Computed values

Q: What does r2SCAN ΔSCF on r2SCAN+rVV10 geometries give for a surface Ta atom (bonded to 5 N, and to F of the adsorbate; 0.7 Å below the adsorbate-free surface's top heavy atom; one of 4 alike) beside reacted octafluorocyclobutane (split into C4F6 (on Ta) and 2 × F (on Ta)) on adsorbate-free cubic-phase TaN(100) with structural distortion (coverage 0.65 per nm²) (remark: its lab check passed, but had no case like this; the thin slab distorts; the surface is metastable, as it has a lower form; the slab is probably too thin, so it may be 0.4 eV off; other products may be lower)?
A: The E_B(Ta 4f7/2) − E_B(substrate Ta 4f7/2) is 0.07 eV, the ΔBE_initial(Ta 4f7/2) vs. substrate peak is -0.05 eV and the ΔBE_final(Ta 4f7/2) vs. substrate peak is 0.12 eV.

Q: What does RPBE ΔSCF on r2SCAN+rVV10 geometries give for a Ta atom (in Cl3Ta; bonded to 3 Cl, and to 4 Si and 3 Co of the surface) of reacted TaCl5 (split into Cl3Ta (on Co and Si), Cl (on Si) and Cl (on Co and Si)) on adsorbate-free (111) surface of CoSi2 with Si/Co/Si as its top three atomic layers (coverage 0.91 per nm²) (remark: not checked against measurements; other products may be lower; less sure for a transition metal in a compound)?
A: The Ta 4f7/2 CLS relative to Ta coordinated to 5 Cl in an isolated TaCl5 molecule, with the pre-adsorption surface work function added is -5.02 eV.

Q: What does PBEsol ΔSCF on r2SCAN+rVV10 geometries give for a Ta atom (in Cl4Ta; bonded to 4 Cl, and to 2 O of the surface) of the adsorbed product of the step O-H* + TaCl5 → O-TaCl4* + HCl on (101)-oriented α-cristobalite SiO2 with a single-silanol surface concentration of 4.9 × 10¹⁴ cm⁻² (coverage 0.61 per nm²) (remark: not checked against measurements; the product may have lower forms; less sure for a transition metal in a compound)?
A: The ΔE_B(Ta 4f7/2) relative to Ta bound to 5 Cl in TaCl5(g) is -0.81 eV.

Q: What does PBEsol ΔSCF on r2SCAN+rVV10 geometries give for a Ta atom (bonded to 5 F, and to 3 O of the surface) of intact adsorbed TaF5 on amorphous Al2O3 surface at a coverage of 7.2 OH per nm² (coverage 0.90 per nm²) (remark: not checked against measurements; one small patch, and a learned potential made the glass; the surface is metastable, as it has a lower form; a bond of the surface opens; less sure for a transition metal in a compound)?
A: The ΔE_B(Ta 4f7/2) relative to Ta bound to 5 F in TaF5(g) is -3.33 eV.

Q: What does PBEsol ΔSCF on r2SCAN+rVV10 geometries give for a Ta atom (bonded to 5 N, and to 2 Ir of the surface) of intact adsorbed Ta(NMe2)5 on uncovered (111) face of iridium (coverage 0.98 per nm²) (remark: not checked against measurements; partly dissociated, with a bond stretched by over 18%; less sure for a transition metal in a compound)?
A: The core-level Ta 4f7/2 binding-energy shift (relative to Ta bonded to 5 N in gaseous Ta(NMe2)5, after adding the adsorbate-free surface's work function) is 0.78 eV.

Q: What does HSE06 ΔSCF on r2SCAN+rVV10 geometries give for a Ta atom (bonded to 5 I) of gaseous tantalum pentaiodide (TaI5) (isolated molecule) (remark: its lab check passed, but lacked some of these elements; less sure for a transition metal in a compound)?
A: The ΔE_B(Ta 4f7/2) relative to Ta bound to 5 Cl in TaCl5(g) is -1.60 eV.

Task: estimate the HSE06 ΔSCF on r2SCAN+rVV10 geometries result for a Ta atom (in C6H20N4Ta; bonded to 4 N, and to N of the surface) of the adsorbed product of the step N-Ta(NMe2)4* + NH3 → N-Ta(NH2)(NMe2)3* + HNMe2 (earlier: Ta(NMe2)5 binds at N-H and loses NMe2 as HNMe2) on NH2/NH-terminated β-Si3N4(0001) with 6.0 NH2 nm⁻² and 6.0 NH nm⁻² (coverage 0.67 per nm²) (remark: not checked against measurements; the product may have lower forms; less sure for a transition metal in a compound).
Answer: core-level Ta 4f7/2 binding-energy shift (relative to Ta bonded to 5 N in gaseous Ta(NMe2)5) -0.69 eV

Task: estimate the PBEsol ΔSCF on r2SCAN+rVV10 geometries result for a Ta atom (bonded to 5 Cl, and to N of the surface) of intact adsorbed TaCl5 on bare TiN(100) surface (coverage 0.86 per nm²) (remark: not checked against measurements; less sure for a transition metal in a compound).
Answer: Ta 4f7/2 CLS relative to Ta coordinated to 5 Cl in an isolated TaCl5 molecule, with the pre-adsorption surface work function added -6.32 eV